First-principles data

| Compound | Space group | Functional | Result |
|---|---|---|---|
| TiSbS3 | Pnma, orthorhombic | r2SCAN+rVV10 | centroid of the occupied S 3p PDOS (EF = 0) -3.94 eV |
| Ba2BiZnS5 | Cmc21, orthorhombic | r2SCAN+rVV10 | centroid of the occupied Zn 3d PDOS (EF = 0) -5.93 eV; number of electrons in occupied 3p states per S atom 5.1; centroid of the occupied S 3p PDOS (EF = 0) -1.63 eV |
| Ga4BiSb2Te | I-42m, tetragonal | r2SCAN+rVV10 | centroid of the occupied Bi 6p PDOS (EF = 0) -3.72 eV; number of electrons in occupied 5s states per Sb atom 1.5; centroid of the occupied Sb 5s PDOS (EF = 0) -10.60 eV; number of electrons in occupied 5p states per Sb atom 3.3; centroid of the occupied Sb 5p PDOS (EF = 0) -4.06 eV; number of electrons in occupied 5s states per Te atom 1.6 |
| Cs3Eu4Cl12 | Im-3, cubic | r2SCAN+rVV10 | centroid of the occupied Cl 3p PDOS (EF = 0) -4.11 eV |
| InSnBi2 | Fm-3m | r2SCAN+rVV10 | centroid of the occupied Sn 5p PDOS (EF = 0) -3.13 eV; number of electrons in occupied 6s states per Bi atom 1.8; centroid of the occupied Bi 6s PDOS (EF = 0) -10.79 eV; number of electrons in occupied 6p states per Bi atom 3.0; centroid of the occupied Bi 6p PDOS (EF = 0) -2.85 eV |
| Bi3TeS2 | P-3m1 | r2SCAN+rVV10 | centroid of the occupied Te 5p PDOS (EF = 0) -3.06 eV; number of electrons in occupied 3p states per S atom 4.7; centroid of the occupied S 3p PDOS (EF = 0) -3.46 eV |
| Y3BiSb2 | P-3m1, trigonal | r2SCAN+rVV10 | centroid of the occupied Sb 5s PDOS (EF = 0) -9.20 eV; number of electrons in occupied 5p states per Sb atom 3.9; centroid of the occupied Sb 5p PDOS (EF = 0) -2.36 eV |
| La4GeSb2Se | P2/m, monoclinic | r2SCAN+rVV10 | centroid of the occupied Se 4p PDOS (EF = 0) -3.67 eV |
| Nb2PdSe4S2 | C2/m, monoclinic | r2SCAN+rVV10 | centroid of the occupied S 3p PDOS (EF = 0) -3.57 eV |
| Cs4NaCe3Se8 | R-3m, rhombohedral | r2SCAN+rVV10 | centroid of the occupied Se 4p PDOS (EF = 0) -1.89 eV |
| Cs3CdPu2S6 | C2/m, monoclinic | r2SCAN+rVV10 | centroid of the occupied Pu 5f PDOS (EF = 0) -1.45 eV; number of electrons in occupied 3p states per S atom 4.8; centroid of the occupied S 3p PDOS (EF = 0) -2.63 eV |
| Y4GaSe3 | Cmmm, orthorhombic | r2SCAN | centroid of the occupied Se 4p PDOS (EF = 0) -4.80 eV |